DFT results

orthorhombic AlLa₂Si (#38), neutral Al self-interstitial (Alᵢ), 48 atoms per supercell by r²SCAN -> D(E) averaged from about 0.4 eV below to about 0.4 eV above EF 0.745 states/eV per atom
triclinic Re₂W₂SSe₇ (#1), neutral W-on-Se antisite defect (W_Se) (site 3 of 7), 24 atoms per supercell by DFT-LDA (remark: doubtful: the cells may differ in a second way, such as a distortion that only some of them made, so their differences needn't come from the stated change) -> D(E) averaged from about 0.4 eV below to about 0.4 eV above EF 0.400 states/eV per atom
monoclinic Mo₂V₉ (#12) by v2-sregTM -> D(E) averaged from about 0.4 eV below to about 0.4 eV above EF 1.343 states/eV per atom
rhombohedral BiSr₃O₆ (#148) by rev-vdW-DF2 -> D(E) averaged from about 0.4 eV below to about 0.4 eV above EF 0.989 states/eV per atom
rhombohedral Sn₂Si₇C (#160), O replacing C (O_C), 1/4 substitution by r²SCAN -> D(E) averaged from about 0.4 eV below to about 0.4 eV above EF 0.101 states/eV per atom
ZrRu2Sn (Fm-3m), neutral Ru-on-Sn antisite, 32-atom cell by TPSS (remark: doubtful: the average over energy may be far from the value at the Fermi level itself, and can even change the other way) -> D(E) averaged from about 0.4 eV below to about 0.4 eV above EF 0.352 states/eV per atom
tetragonal iridium oxide (IrO₂) (#136), Pd replacing Ir (Pd_Ir), 1/8 substitution by GGA-PBEsol -> D(E) averaged from about 0.4 eV below to about 0.4 eV above EF 0.521 states/eV per atom
trigonal Ni₃Ti₂Si₄ (#164) by MS0 -> D(E) averaged from about 0.4 eV below to about 0.4 eV above EF 0.410 states/eV per atom